{"formula": "amorphous Si3N4 surface with 4.3 NH2 nm⁻² and 4.3 NH nm⁻²", "case": "MoCl5 adsorbed on a full inhibitor layer of acetylacetone (enol) (bound by Hacac + NH2* → C5H7O2* + NH3; 3.4 per nm²), 1.16 nm² of surface per supercell", "xc": "transition-state theory on optB88-vdW//r2SCAN+rVV10", "remark": "not checked against measurements; one patch of a glass that a learned potential made; the slab has a lower form; with estimated vibrations", "Arrhenius activation energy of molecular desorption (400 °C) [eV]": 1.50, "log10 of the rate constant of molecular desorption in s⁻¹ (250 °C)": 4.6, "log10 of the rate constant of molecular desorption in s⁻¹ (400 °C)": 7.9, "log10 of the rate constant of molecular desorption in s⁻¹ (550 °C)": 9.9}
{"formula": "free pair of neutral sodium and lanthanum atoms", "case": "lowest-energy electronic solution found, classical scattering integral over the repulsive part of the pair potential, energy as E_CM", "xc": "scalar-relativistic MP2", "remark": "not checked against measurements; less sure, as one determinant describes the pair poorly", "momentum-transfer cross section (at 100 eV) [Å²]": 3.96, "momentum-transfer cross section (at 300 eV) [Å²]": 2.22, "momentum-transfer cross section (at 1000 eV) [Å²]": 1.12, "momentum-transfer cross section (at 3000 eV) [Å²]": 0.528}
{"formula": "orthorhombic ZrNiH3", "sg": "Cmcm", "case": "structure optimized with r2SCAN, axes chosen so that b > c > a", "xc": "DFT-r2SCAN", "mean Fermi velocity [×10⁵ m/s]": 4.65}
{"formula": "free pair of neutral sulfur and lanthanum atoms", "case": "putative electronic ground state", "xc": "scalar-relativistic r2SCAN", "highest occupied orbital energy (1.2 Å apart) [eV]": -2.82, "highest occupied orbital energy (1.3 Å apart) [eV]": -2.37, "highest occupied orbital energy (1.4 Å apart) [eV]": -2.46, "highest occupied orbital energy (1.5 Å apart) [eV]": -2.65, "highest occupied orbital energy (1.6 Å apart) [eV]": -2.83, "highest occupied orbital energy (1.8 Å apart) [eV]": -3.04}
{"formula": "SiH2Cl on Ru/Si-terminated RuSi(110) (CsCl prototype)", "xc": "RPBE//rev-vdW-DF2", "remark": "the same calculation in rev-vdW-DF2 missed its lab check", "formation energy (against SiH4(g), HCl(g) and H2(g)) [eV]": -1.51}
{"formula": "SiMe3(NEt2) adsorbed on α-cristobalite SiO2(101) with 2.4 OSiMe3 and 2.4 OH per nm²", "case": "molecularly adsorbed at 0.61 per nm²", "xc": "r2SCAN+rVV10", "remark": "one of several forms of this termination", "shortest nonbonded distance from adsorbate N to surface H [Å]": 2.42}
{"formula": "gas-phase dissociative ionization e⁻ + SiMeF3 → SiMeF2 + F⁺ + 2 e⁻", "xc": "r2SCAN-D4//ωB97X-D3(BJ)", "remark": "not checked against measurements", "thermochemical threshold energy at 0 K [eV]": 24.42}
{"formula": "amorphous InGaZnO_x (In/Ga/Zn molar ratio 1/1/4)", "case": "O atom (bonded to 1 Ga and 2 Zn; to 1 In, 1 Ga and 2 Zn without the defect; 3.85 Å from the defect) at an O vacancy holding two H (charge +2; as one H on metal and a hydroxyl; the missing O was bonded to 4 Zn; nearest metals Zn at 2.0 Å, Zn at 2.3 Å, Zn at 2.3 Å, Zn at 2.3 Å and Zn at 3.5 Å)", "xc": "LAK on r2SCAN geometries", "remark": "such values missed their lab check; a learned potential made the glass", "quadrupole coupling C_Q of ¹⁷O [MHz]": 2.12}
{"formula": "hexagonal tungsten carbide (WC)", "sg": "P-6m2", "case": "migration of the molybdenum interstitial", "xc": "PBEsol on r2SCAN geometries", "remark": "not checked against measurements", "migration barrier (within the (001) plane) [eV]": 2.43, "upper bound on the migration barrier (in all three dimensions) [eV]": 4.03, "solution energy at the highest saddle (against bulk Mo) [eV]": 13.43}
{"formula": "amorphous InGaZnO_x (In/Ga/Zn molar ratio 1/1/2)", "case": "Ga atom (bonded to 4 O; 3.68 Å from the defect) at interstitial H (charge -1; as a hydroxyl; nearest metals Zn at 2.4 Å, Ga at 2.6 Å, Ga at 2.7 Å, Zn at 3.0 Å and Ga at 3.0 Å)", "xc": "HSE06 on r2SCAN geometries", "remark": "such values missed their lab check; a learned potential made the glass; metals trap two of the electrons, and in HSE06 such forms are almost never as stable as charge +1", "quadrupole coupling C_Q of ⁷¹Ga [MHz]": 9.7}
{"formula": "vanadium on W's site in free-standing monolayer WSSe (Janus 2H)", "xc": "dielectric-dependent range-separated hybrid r2SCAN", "most stable charge with Fermi level in mid gap [e]": -1, "highest stable charge [e]": 1, "lowest stable charge [e]": -1}
{"formula": "gaseous RhH2F", "case": "name: fluorodihydridorhodium", "xc": "CCSD(T)//ωB97X-D3(BJ)", "remark": "not checked against measurements; a species has a lower, rearranged form", "vertical ionization energy [eV]": 10.03, "vertical electron affinity [eV]": 1.05, "adiabatic electron affinity [eV]": 2.26}